Q: What does HSE06 with spin–orbit coupling give for holes in Rb2SnI6 (space group Fm-3m)?
A: The highest power factor over relaxation time (300 K) is 8.4 ×10¹⁰ W/(m K² s), the highest power factor over relaxation time (600 K) is 23 ×10¹⁰ W/(m K² s) and the highest power factor over relaxation time (900 K) is 33 ×10¹⁰ W/(m K² s).

Q: What does r2SCAN with spin–orbit coupling give for p-type transport in BaInAlF6 (space group P3m1)?
A: The Seebeck coefficient at 300 K (doping 1e+18 per cm³) is 698 μV/K, the Seebeck coefficient at 300 K (doping 1e+19 per cm³) is 501 μV/K, the Seebeck coefficient at 300 K (doping 1e+20 per cm³) is 306 μV/K and the Seebeck coefficient at 300 K (doping 1e+21 per cm³) is 138 μV/K.

Q: What does r2SCAN give for Sr2ZnN2 (space group I4/mmm)?
A: The strongest infrared line is 662 cm-1, the strongest infrared line's intensity is 1921 km/mol, the total infrared intensity is 4056 km/mol and the highest polar longitudinal frequency is 770 cm-1.

Q: What does r2SCAN with spin–orbit coupling give for p-type transport in KSnAs (space group P6_3mc) (remark: The undoped crystal's own electrons and holes change the coefficient by 10 μV/K or more up to 10¹⁸ per cm³ at 900 K, and the second set's often at heavier doping and lower temperature too. Those values hang on the gap, and on giving electrons and holes the same relaxation time. r2SCAN usually makes a gap too narrow. HSE06 gives these bands a gap of 0.87 eV)?
A: The highest power factor over relaxation time (300 K) is 5.9 ×10¹⁰ W/(m K² s), the highest power factor over relaxation time (600 K) is 14 ×10¹⁰ W/(m K² s) and the highest power factor over relaxation time (900 K) is 22 ×10¹⁰ W/(m K² s).

Q: What does HSE06 with spin–orbit coupling give for BaTaO2N (barium tantalum oxynitride) (space group P4/mmm)?
A: The undoped Seebeck coefficient with scattering by density of states (900 K) is -500 μV/K.

Task: estimate the r2SCAN+rVV10 result for CaLaAsSe (space group R3m) (remark: without LO-TO splitting).
Answer: top optical phonon 216 cm⁻¹

Task: estimate the r2SCAN+U result for NiV2O6 (space group C2/c).
Answer: rms displacement along one axis at 0 K (Ni) 0.042 Å, rms displacement along one axis at 0 K (V) 0.041 Å and rms displacement along one axis at 0 K (O) 0.064 Å

Task: estimate the r2SCAN result for Ni2W(CN)8 (space group I4/mcm).
Answer: electron Frohlich coupling 0.282, electron polaron binding 19 meV, electron polaron mass 2.4 m_e, hole Frohlich coupling 0.237, hole polaron binding 16 meV and hole polaron mass 1.6 m_e

Task: estimate the HSE06 with spin–orbit coupling result for IrGeP (space group Pmn2_1).
Answer: undoped Seebeck coefficient with scattering by density of states (300 K) 695 μV/K, undoped Seebeck coefficient with scattering by density of states (600 K) 343 μV/K and undoped Seebeck coefficient with scattering by density of states (900 K) 194 μV/K

Task: estimate the r2SCAN with spin–orbit coupling result for conduction electrons in HfTi2Ni4As4 (space group Pm) (remark: The undoped crystal's own electrons and holes change the coefficient by 10 μV/K or more up to 10²¹ per cm³ at 300 K, up to 10²¹ at 600 K and up to 10²¹ at 900 K, and the second set's often at heavier doping and lower temperature too. Those values hang on the overlap, and on giving electrons and holes the same relaxation time. r2SCAN can close a real gap. HSE06 gives these bands no gap).
Answer: Seebeck coefficient at 300 K (doping 1e+18 per cm³) -4 μV/K, Seebeck coefficient at 300 K (doping 1e+19 per cm³) -4 μV/K, Seebeck coefficient at 300 K (doping 1e+20 per cm³) -9 μV/K and Seebeck coefficient at 300 K (doping 1e+21 per cm³) -42 μV/K

Q: What does r2SCAN give for Cs2Zr(IO3)6 (space group R-3) (evaluated at temperature T = 300 K)?
A: The lattice thermal conductivity is 1.0 W/(m K), the isotopically pure lattice thermal conductivity is 1.0 W/(m K), the lattice thermal conductivity in 100 nm grains is 0.88 W/(m K), the lattice thermal diffusivity is 0.55 mm²/s, the isochoric heat capacity is 1.84 MJ/(m³ K) and the heat capacity weighted anharmonic linewidth percent of frequency is 3.8.

Q: What does r2SCAN give for NaHoS2 (space group R-3m) (evaluated at temperature T = 600 K)?
A: The frequency below which heat is carried in 100 nm grains (50%) is 75 cm-1 and the frequency below which heat is carried in 100 nm grains (90%) is 144 cm-1.

Q: What does HSE06 give for Y2CuGe4O12 (space group P-1)?
A: The electronic permittivity is 3.22, the refractive index is 1.79, the birefringence is 0.071, the reflectance below the gap is 0.081 and the electronic polarisability is 25.5 Å³ per formula unit.

Q: What does r2SCAN give for SiN2 (space group Pa-3) (at 600 K)?
A: The frequency below which heat is carried (50%) is 313 cm-1 and the frequency below which heat is carried (90%) is 601 cm-1.

Task: estimate the r2SCAN result for monoclinic Li2SnO3 (space group C2/c).
Answer: band edge's slope at 300 K (valence edge at a fixed lattice) 0.43 meV/K, band edge's zero point shift (valence edge at a fixed lattice) 421 meV and band edge's shift at 300 K (valence edge at a fixed lattice) 479 meV

Task: estimate the r2SCAN+rVV10 result for Sb4O5Br2 (space group P21/c) (remark: has imaginary modes; without LO-TO splitting).
Answer: top optical phonon 837 cm⁻¹